Computed values

At the PBE0-D3(BJ)//ωB97X-D3(BJ) level, the gas-phase dissociative ionization e⁻ + Pt(CO)2(SMe2) → Pt(CO)2 + Me2S⁺ + 2 e⁻ (remark: not checked against measurements) shows a thermodynamic energy threshold E_thr at 0 K of 9.28 eV. At the DD-PBE0 level, a single F-for-O substitution in an amorphous InGaZnO4 model obtained by cooling at 3 K ps⁻¹ (O site, original bond lengths Zn–O 1.96 Å, Ga–O 2.02 Å, In–O 2.19 and 2.26 Å, E_F at the CBM, referenced to ½F2 and ½O2) (remark: a learned potential made the glass; not checked against measurements; one site in one model) shows a formation energy in charge state +1 of -0.25 eV and a formation energy in charge state -1 of 0.18 eV. At the optB88-vdW//rev-vdW-DF2 level, splitting of CCHCC* into CHC* + C2* on the mixed aluminum/cobalt-terminated CoAl(110) surface (remark: not checked against measurements; the program warned about an electronic state) shows an energy change of the surface reaction, each species adsorbed on its own of 0.37 eV. At the r2SCAN-D4//ωB97X-D3(BJ) level, gaseous BiI⁻ (doublet, anion of: bismuth monoiodide) (remark: a ground state's spin is unsure) shows a change in electronic energy from doublet to quartet of -0.04 eV. At the optB88-vdW//rev-vdW-DF2 level, the reaction Mo(CO)6(g) + 3 H2O2(g) → Mo(s) + 3 CO2(g) + 3 CO(g) + 3 H2O(g) (remark: this method missed its lab check, putting depositions too far uphill) shows a ZPE-uncorrected reaction energy (electronic energies only) of -7.40 eV, a reaction free energy at 200 °C with each gas at 1 bar of -10.70 eV, a reaction free energy at 300 °C with each gas at 1 bar of -11.35 eV and a reaction free energy at 400 °C with each gas at 1 bar of -11.98 eV. According to LC-ωPBE-D3(BJ)/SMD//B3LYP-D4, the breaking of the silicon–silicon bond in SiH(GeH3)2-SiH3 (a molecular model of SiGe) by the OH⁻ ion in water (associative attack at 1 molar etchant, with 3 more water molecules included explicitly) (remark: this method missed its lab check) has an activation free energy at 25 °C (largest rise from the reactants or any earlier minimum) of 82.6 kJ/mol and a log10(k_Eyring/s⁻¹) per bond at 25 °C with 1 mol/L etchant of -1.7. According to rev-vdW-DF2, the reaction Ti(CH3)* + H* → Ti* + CH4* on Si-terminated C54-TiSi2(111) (remark: this method missed its lab check; the saddle is only one stage's, and another may be higher; DFT didn't follow the whole path) has an activation energy relative to the separately adsorbed reactants of 0.39 eV. At the r2SCAN with HSE06 band edges level, Be on Sn's site in rutile SnO2 [P42/mnm] (in the growth that favours it most, with chemical potentials relative to the elements of -4.85 eV for Be and -3.41 eV for Sn) (remark: not checked against measurements) shows an E_f(q = +2, E_F = E_VBM) of 3.36 eV, an E_f(q = +1, E_F = E_VBM) of 4.18 eV and an E_f(q = -2, E_F = E_VBM) of 8.68 eV. At the PBE0-D3(BJ)/SMD//B3LYP-D4 level, Ga-O bond breaking by OH⁻(aq) in Ga2O3 modeled as a Ga(OH)F(H2O)-OGa(OH)2(H2O) cluster (3 more waters included explicitly, 1 mol dm⁻³ etchant, proceeds by hydrolysis) (remark: this method missed its lab check; the metal has fewer neighbors than in many solids, so may react far more easily than its film; the metal may hold too few waters; ωB97M-V's barriers on metals are below measured ones; forms with a further bridge, which can be much lower, were left out) shows an activation free energy at 25 °C (largest rise from the reactants or any earlier minimum) of 25.6 kJ/mol and a log10(k_Eyring/s⁻¹) per bond at 25 °C with 1 mol/L etchant of 8.3. According to r2SCAN+rVV10, wurtzite AlN with La on 33.3% of the cation sites ((0001) film at -2% biaxial strain, one quasi-random Al32La16N48 cell) has an effective coordination number of Al of 3.9, an average bond length l_av of Al of 1.917 Å, an effective coordination number of La of 4.0, an average bond length l_av of La of 2.362 Å, an effective coordination number of N of 3.0 and an average bond length l_av of N of 1.941 Å. According to ωB97M-V//r2SCAN+rVV10, the reaction N-H* + MoO2Cl2 → N-MoO2Cl* + HCl at a full inhibitor layer of CF3COOH (bound by CF3COOH + NH2* → C2O2F3* + NH3; 3.4 per nm²) on NH2/NH-terminated amorphous Si3N4 (4.3 NH2/nm², 4.3 NH/nm²) (slab cell with a surface area of 1.16 nm²) (remark: not checked against measurements; its edge-sharing tetrahedra may be unusually reactive; one patch of a glass that a learned potential made; the slab has a lower form) has an apparent barrier (transition state vs. separated reactants) of 0.60 eV, a reaction barrier from the adsorbed state of 1.42 eV, an energy of the adsorbed products relative to the separated reactants of 0.27 eV and a ΔE_r for non-interacting reactants going to non-interacting products of 0.09 eV. According to RPBE//r2SCAN+rVV10, the reaction Zr(NMe2)2* + 2 F* → Zr vacancy + ZrF2(NMe2)2(g) at a top Zr atom (originally bonded to 6 F) on β-ZrF4(100) (1.54 nm² cell) (remark: not checked against measurements; a state may be metastable) has an etch product desorption energy of 0.14 eV. At the HSE06 ΔSCF on r2SCAN+rVV10 geometries level, a C atom (bonded to H and 2 C) of intact adsorbed hexafluoroacetylacetone (enol) on fluorinated m-HfO2(-111) at a coverage of 18.3 F atoms nm⁻² (θ = 0.76 nm⁻²) (remark: its lab check passed, but had no case like this; the surface is metastable, as it has a lower form; a bond of the surface opens) shows a C 1s core-level binding energy (CLBE, from the surface's pre-adsorption vacuum level, aligned to one measured peak) of 291.83 eV. According to LDA, w-AlN:Sc with Sc at 8.33% of cation sites ((0001)-oriented film at +2% epitaxial strain, biaxial, one Al44Sc4N48 special quasirandom structure, uniform switching through the hexagonal layered (h-BN-type) phase) has a P_s = ΔP/2 along the c axis of 118.9 μC/cm². According to r2SCAN+rVV10, a free-standing (110) film of 10 cation layers cut from rock salt (Fm-3m) AlN (bare) (remark: not checked against measurements) has a cation interlayer distance d_1,2, counted from the surface and averaged over the two sides of the slab of 1.202 Å, a cation interlayer distance d_2,3, counted from the surface and averaged over the two sides of the slab of 1.553 Å, a cation interlayer distance d_3,4, counted from the surface and averaged over the two sides of the slab of 1.372 Å, a cation interlayer distance d_4,5, counted from the surface and averaged over the two sides of the slab of 1.453 Å and a cation interlayer distance d_5,6, counted from the surface and averaged over the two sides of the slab of 1.404 Å. According to r2SCAN+rVV10, Pt(MeCp)Me3 adsorbed on bare Co(0001) (coverage 1.19 per nm², reacted: split into PtC7H10 (on Co) and 2 × CH3 (on Co), 5 Pt-C bonds opened) (remark: this method missed its lab check; other products may be lower) has an E_ads for reactive adsorption from the gas phase (negative if exothermic) of -2.61 eV.